First-principles data

Task: estimate the PBEsol result for NiSeO4 [Cmcm] (remark: not the ground state).
Answer: compression modulus 84 GPa

Task: estimate the SevenNet-l3i5 (machine-learned potential) result for ErZn5 [P6/mmm].
Answer: heat of formation -0.3 eV per atom

Q: What does LDA give for Tl2SbBi [P-4m2]?
A: The density of states within about 0.2 eV of the Fermi energy is 0.176 states/eV per atom and the average electron speed at the Fermi level is 5.892 10⁵ m/s.

Q: What does PBEsol+DMFT give for HfVSn3S10 [P3m1]?
A: The largest long-lived d-shell local moment in the paramagnetic state is 1.036 Bohr magnetons, the maximum equal-time d-shell moment is 1.916 Bohr magnetons and the effective mass enhancement is 1.980.